First-principles data

At the r2SCAN with HSE06 band edges level, Ti in an interstitial position (Ti(i)) in ordered AlSb0.125As0.875 (F-43m) (chemically ordered alloy, growth conditions giving the lowest formation energy, Δμ(Ti) = -1.11 eV with respect to elemental Ti) (remark: a lower state may be missing; not checked against measurements) shows a formation energy with Fermi level at valence band top (charge +2) of 0.74 eV, a formation energy with Fermi level at valence band top (charge +1) of 1.30 eV and a formation energy with Fermi level in mid gap of 2.13 eV.

At the PBEsol on r2SCAN geometries level, vacancy-assisted Rh migration in tantalum disilicide (P6222) (Ta-site substitutional–vacancy pair, vacancy also on the Ta site) (remark: the same calculation in r2SCAN missed its lab check; an upper bound; a lower path may be missing) shows an activation energy of diffusion at a fixed vacancy concentration of 5.27 eV.

According to r2SCAN+rVV10//rev-vdW-DF2, the reaction Mo(PhEt)2* + O* → Mo(PhEt)* + cyclo[C(CH2CH3)CHCH(O)CHCHCH]* on Mo(111) (PhEt: ethylbenzene) (remark: this method puts whole depositions too far uphill; an adsorbate's ring lies on the surface, and has nearly left its metal) has a reaction energy (each species adsorbed separately) of -2.28 eV.

According to r2SCAN+rVV10//rev-vdW-DF2, CH2OH* on Rh(111) with C5H5 preadsorbed at 1.9 nm⁻² (supercell area of 1.57 nm²) (remark: the same calculation in rev-vdW-DF2 missed its lab check on clean surfaces; the slab's lower magnetic state isn't used) has a formation energy (against CH4(g), H2O(g) and H2(g)) of 1.01 eV.